Calculated properties

r²SCAN+rVV10 gives SrAlGeN3 [P2_1] (partner: Ag(111)) a work of adhesion to Ag(111) by r2SCAN+rVV10 of 0.91 J/m². r²SCAN+rVV10 predicts that cubic NaBr (100) grown on tetragonal BaHI (001) has a work of separation of 0.155 J/m², a shortest distance across of 3.62 Å and an interface dipole of -0.370 eV. r²SCAN+rVV10 with HSE06 band edges predicts that a film of hexagonal YCu5 (10-10) on cubic ZnS (110) (remark: this method failed a lab check: a barrier's change between two metals on one substrate) has an electron barrier of 1.02 eV and a hole barrier of 2.39 eV. r²SCAN+rVV10 predicts that cubic HfN (100) grown on α-V3S (110) has a work of separation of 3.83 J/m², a shortest distance across of 2.06 Å and a contact potential of -1.39 eV. r²SCAN+rVV10 gives Fm-3m BaF2(111) on I41/a AgTcO4(001) a work of separation of 0.488 J/m², a shortest distance across of 2.36 Å and an interface dipole of -0.779 eV. r²SCAN+rVV10 with HSE06 band edges gives a film of trigonal Ta2C (0001) on cubic BeS (110) (remark: this method failed a lab check: a barrier's change between two metals on one substrate) an electron barrier of 1.14 eV and a hole barrier of 2.94 eV. r²SCAN+rVV10 with HSE06 band edges gives I41/a SrZnF4(101) on P63mc BeO(10-10) a valence offset (film less substrate) of -2.20 eV and a conduction offset (film less substrate) of -4.13 eV. r²SCAN+rVV10 predicts that fcc Cu (110) grown on rhombohedral B6P (10-11) (remark: this method failed a lab check: work of separation) has a work of separation of 2.77 J/m². r²SCAN+rVV10 with HSE06 band edges predicts that a film of TaN (10-11) [P-62m] on cubic BeSe (110) (remark: this method failed a lab check: a barrier's change between two metals on one substrate) has an electron barrier of 1.22 eV and a hole barrier of 2.12 eV. r²SCAN+rVV10 predicts that the Cu (111)–single-layer PtS2 interface has a unrelaxed work of separation of 1.30 J/m², a spacing of 2.13 Å, a work function of the contact of 4.80 eV and a change of vacuum level on adding the sheet of 0.346 eV. r²SCAN+rVV10 predicts that cubic NaCl (100) grown on orthorhombic Bi2SiO5 (100) has a work of separation of 0.728 J/m², a shortest distance across of 2.29 Å and an interface dipole of -1.13 eV. HSE06 + spin-orbit coupling predicts that the interface of In0.625Ga0.375As0.875P0.125 with InxAl1−xAs (x = 0.3125) on InP(001) has an electron barrier from the first layer into the second of 0.802 eV, a hole barrier from the first layer into the second of 0.248 eV, a computed first layer's gap of 0.659 eV and a computed second layer's gap of 1.71 eV. r²SCAN+rVV10 predicts that Fd-3m MgAl2O4(110) on Pnma YScO3(001) has a work of separation of 2.62 J/m², a shortest distance across of 1.75 Å and an interface dipole of 0.569 eV. HSE06 + spin-orbit coupling gives the interface of AlxGa1−xAs (x = 0.3125) with InxAl1−xP (x = 0.3125) on GaAs(001) an electron barrier from the first layer into the second of -0.260 eV, a hole barrier from the first layer into the second of 0.629 eV, a computed first layer's gap of 1.72 eV and a computed second layer's gap of 2.09 eV. r²SCAN+rVV10 with HSE06 band edges predicts that a film of rutile-type RuO2 (110) on tetragonal SnO2 (100) (remark: this method failed a lab check: a barrier's change between two metals on one substrate) has an electron barrier of 0.529 eV and a hole barrier of 2.32 eV. r²SCAN+rVV10 gives hexagonal Ti (0001) grown on cubic RbI (100), fit 3 a shortest distance across of 2.97 Å and an interface dipole of 2.65 eV.